First-principles data

With r²SCAN, we obtain for Ca2GaIrO6 (space group P21/c) an rms displacement of Ir along the a axis at 298 K of 0.051 angstrom, an rms vibrational amplitude of Ir in the b direction at 298 K of 0.050 angstrom, a u_rms,∥c(Ir, 298 K) of 0.049 angstrom, an rms displacement of O along the a axis at 298 K of 0.078 angstrom, an rms vibrational amplitude of O in the b direction at 298 K of 0.079 angstrom and a u_rms,∥c(O, 298 K) of 0.078 angstrom.
With r2SCAN+rVV10, we obtain for SrAg2SnSeS3 (space group P1) an rms displacement of S along the a axis at 298 K of 0.124 angstrom, an rms vibrational amplitude of S in the b direction at 298 K of 0.129 angstrom and a u_rms,∥c(S, 298 K) of 0.123 angstrom.